Calculated properties

NaAs [P2₁2₁2₁], (100) slab, 11.8 Å film / vdW-DF-cx (remark: doubtful: it includes the strain energy of another functional's geometry) / E_surf 0.61 J m⁻²
InF₃ [R3̄c], (112̄0) slab, 5.4 Å film / MACE-MPA-0 (machine-learned potential) / E_surf 0.68 J m⁻²
GeSiN2O [P21], (001) surface, 19.2 Å film / PBEsol / E_surf 1.59 J m⁻²
NbP [I4₁md], (110) slab, 8.2 Å film / LDA / E_surf 2.64 J m⁻²
ordered Al₀.₇₅Ga₀.₂₅P [Cm], (010) slab, 9.6 Å film / PET-MAD-S 1.6 (machine-learned potential) / E_surf 0.89 J m⁻²
B1 KI, (001) slab, 7.0 Å film / SevenNet-0 (machine-learned potential) / E_surf 0.06 J m⁻² [experimental value: surface energy 0.139 J/m² ((001) face, extrapolated to 0 K, cleavage or contact angle)]
Ta₃CN₂ [Amm2], (010) slab, 13.5 Å film / PBE (remark: doubtful: it includes the strain energy of another functional's geometry) / E_surf 3.52 J m⁻²
MgZrRuIn [P4mm], (110) slab, 6.9 Å film / optB88-vdW (remark: doubtful: it includes the strain energy of another functional's geometry) / E_surf 1.47 J m⁻²
CdAl₅ [P2/m], (001) slab, 21.6 Å film / WC (remark: doubtful: it includes the strain energy of another functional's geometry) / E_surf 0.93 J m⁻²
InGa2SbAs2 [P3m1], (11-20) surface, 4.3 Å film / AM05 (remark: doubtful: it includes the strain energy of another functional's geometry) / E_surf 0.40 J m⁻²
ordered Hf₀.₅Ti₀.₅O₂ [P4̄2₁m], (100) slab, 7.0 Å film / LDA / E_surf 1.40 J m⁻²
IrCoSi₂ [P2₁], (001) slab, 4.6 Å film / PBEsol / E_surf 1.79 J m⁻²
ordered PdSn₀.₅Ge₀.₅ [Pmn2₁], (100) slab, 7.1 Å film / r2SCAN+rVV10 (remark: doubtful: it includes the strain energy of another functional's geometry) / E_surf 1.42 J m⁻²
CuAu-type NaBi, (110) slab, 9.7 Å film / PET-OMAD-S (machine-learned potential) / E_surf 0.28 J m⁻²
face-centered cubic Co, (110) slab, 8.7 Å film / PET-OMat-S (machine-learned potential) / E_surf 2.50 J m⁻² [experimental value: Co (Fm-3m): mean surface energy 1.95 J/m² (solid-vapour, near melting point)]
ordered Zr₀.₅Ti₀.₅Si [Pmn2₁], (100) slab, 9.2 Å film / LDA (remark: doubtful: it includes the strain energy of another functional's geometry) / E_surf 2.20 J m⁻²